{"compound": "an O vacancy with added Cl near the interface of Al2O3 on As-terminated In0.5Ga0.5As(001)", "system": "1.0 Å into the amorphous Al2O3 from interface 1, the upper As-terminated (001) face of In0.5Ga0.5As against Al2O3", "method": "HISS", "remark": "one site in one model; includes a wider rearrangement of the stack; not checked against measurements", "passivation reaction energy Er (products minus reactants) using Cl2 molecules as the reference, with the Fermi level halfway between the In0.5Ga0.5As band edges [eV]": -1.05, "reaction energy for defect + HCl → passivated defect + 1/2 H2 (negative if exothermic), Fermi level at midgap of In0.5Ga0.5As [eV]": -0.03}
{"compound": "near-interface V_O–Cl defect in the o-Hf0.5Zr0.5O2(100)/a-Al2O3 stack", "system": "0.7 Å into the amorphous Al2O3 from interface 1", "method": "DFT-HSE06", "remark": "one site in one model; a lower structure may be missing; not checked against measurements", "ΔE_pass vs. Cl2 molecules (exothermic < 0), EF at midgap of o-Hf0.5Zr0.5O2 [eV]": 0.04, "passivation reaction energy (negative if exothermic) from HCl, releasing 1/2 H2 (Fermi level at mid-gap of orthorhombic Hf0.5Zr0.5O2) [eV]": 1.02}
{"compound": "near-interface Si dangling bond (three O neighbours) with an extra Cl, SiO2 on Si(001) model 2", "system": "2.6 Å into the amorphous SiO2 from interface 1", "method": "DFT-r2SCAN", "remark": "one site in one model; the site was built around H, so may be tight; a lower structure may be missing; not checked against measurements", "energy of passivation with Cl2 molecules as the source or sink of atoms (EF midway between the Si VBM and CBM, negative if exothermic) [eV]": -3.32, "ΔE_rxn for passivation (HCl in, 1/2 H2 out, EF at Si midgap, neg. = exothermic) [eV]": -2.35}
{"compound": "near-interface Ge DB (three Ge back bonds) with extra Cl in GeO2/Ge(001)", "system": "1.5 Å into the Ge from interface 2", "method": "DFT-r2SCAN", "remark": "one site in one model; the site was built around H, so may be tight; a lower structure may be missing; not checked against measurements", "energy of passivation with Cl2 molecules as the source or sink of atoms (EF midway between the Ge VBM and CBM, negative if exothermic) [eV]": -1.20, "ΔE_rxn for passivation (HCl in, 1/2 H2 out, EF at Ge midgap, neg. = exothermic) [eV]": -0.23}